CaCu4P3 (space group P4/mmm) | r2SCAN meta-GGA | electrons per atom (filled shells, Cu 3d): 9.7 | band centre from the Fermi level (filled shells, Cu 3d): -3.57 eV | electrons per atom (filled shells, P 3p): 4.3 | band centre from the Fermi level (filled shells, P 3p): -4.62 eV
RbTiTe2 (space group C2/c) | r²SCAN+rVV10 | electrons per atom (filled shells, Te 5p): 4.7 | band centre from the valence band top (filled shells, Te 5p): -2.18 eV
ordered CaSn0.5Ge0.5Se2 (space group P2/m) | r²SCAN+rVV10 | electrons per atom (filled shells, Sn 5s): 1.9 | band centre from the valence band top (filled shells, Sn 5s): -5.49 eV | electrons per atom (filled shells, Sn 5p): 1.7 | electrons per atom (filled shells, Ge 4s): 2.0 | band centre from the valence band top (filled shells, Ge 4s): -7.20 eV | electrons per atom (filled shells, Ge 4p): 1.7
Y6SnAs2S3 (space group C2/m) | r2SCAN meta-GGA | electrons per atom (filled shells, Y 4d): 2.0 | electrons per atom (filled shells, Sn 5s): 1.3 | band centre from the Fermi level (filled shells, Sn 5s): -7.54 eV | electrons per atom (filled shells, Sn 5p): 3.2 | band centre from the Fermi level (filled shells, Sn 5p): -1.82 eV | electrons per atom (filled shells, As 4s): 1.5